| Formula | System | Functional | Shortest Re-Re distance within the cluster [Å] | Shortest distance to a surface C atom [Å] | Net Bader charge on the cluster [e] | Net Hirshfeld spin moment on the cluster [μB] | Adhesion energy against the free cluster frozen in this shape (positive if bound) [eV] |
|---|---|---|---|---|---|---|---|
| 5-atom rhenium nucleus on the clean TaC(100) surface | most stable horizontal arrangement | r2SCAN+rVV10 | 2.42 | 1.96 | -0.28 | 1.2 | 17.38 |